First-principles data

monoclinic HfO2 in P21/c, N on O's site next to S on O's site, charge 0, spin 1/2, on the O site with 4 Hf at a mean 2.20 Å and the O site with 3 Hf at a mean 2.08 Å, about C1 symmetry, nucleus: S with 5 Hf at 2.43 to 3.07 Å, 1 N at 2.49 Å and 3 O at 2.62 to 2.72 Å, part of the defect, 2.49 Å from the atom with the most spin by HSE06 (remark: this charge is never the stable one) => C_Q(³³S) -18.9 MHz, η 0.44, spin-up minus spin-down electron count in the atom's Voronoi cell 0.380 electrons, s-orbital spin population in the atom's PAW sphere 0.018 electrons, site-projected net spin of p character (PAW sphere) 0.252 electrons, N_d↑ − N_d↓ in the atom's PAW sphere 0.003 electrons
BN in F-43m, O on N's site next to S on N's site, charge +1, spin 1/2, about Cs symmetry, nucleus: S with 4 B at 1.70 to 1.79 Å, part of the defect, 1.7 Å from the atom with the most spin by PBEsol on HSE06 geometries (remark: this charge is never the stable one) => C_Q(³³S) -1.64 MHz, spin-up minus spin-down electron count in the atom's Voronoi cell 0.058 electrons
Si, S_Si, charge +1, spin 1/2, about Td symmetry, nucleus: S with 4 Si at 2.44 Å, part of the defect, 2.44 Å from the atom with the most spin by PBEsol on HSE06 geometries => C_Q(³³S) 0.00 MHz, spin-up minus spin-down electron count in the atom's Voronoi cell 0.050 electrons
gallium nitride (GaN), S_N–Mn_Ga complex, charge 0, spin 5/2, about Cs symmetry, nucleus: S with 3 Ga at 2.23 to 2.25 Å and 1 Mn at 2.33 Å, part of the defect, 2.33 Å from the atom with the most spin by DD-PBE0 on HSE06 geometries => C_Q(³³S) 7.65 MHz, spin-up minus spin-down electron count in the atom's Voronoi cell 0.077 electrons
4H-SiC in P63mc, S on C's site next to a vacancy of C, 4H polytype, charge +1, spin 1/2, on the hexagonal site of C and the quasi-cubic site of C, about Cs symmetry, nucleus: S with 4 Si at 2.15 to 2.44 Å, part of the defect, 3.48 Å from the atom with the most spin by PBEsol on HSE06 geometries => C_Q(³³S) 7.26 MHz, spin-up minus spin-down electron count in the atom's Voronoi cell 0.002 electrons
monoclinic Ga2O3, S_O–N_O complex, charge 0, spin 1/2, on the O site with 3 Ga at a mean 1.91 Å and the O site with 3 Ga at a mean 1.87 Å, about C1 symmetry, nucleus: S with 3 Ga at 2.19 to 2.28 Å, part of the defect, 3.21 Å from the atom with the most spin by DD-PBE0 on HSE06 geometries (remark: this charge is never the stable one; the sign means little, as η is near 1) => C_Q(³³S) 7.70 MHz
gallium arsenide (GaAs), S_As–Ga_As complex, charge 0, spin 1/2, about C1 symmetry, nucleus: S with 4 Ga at 2.43 to 2.52 Å, part of the defect, 4.06 Å from the atom with the most spin by DD-PBE0 on HSE06 geometries (remark: sensitive to the k-mesh) => C_Q(³³S) 4.76 MHz, spin-up minus spin-down electron count in the atom's Voronoi cell 0.000 electrons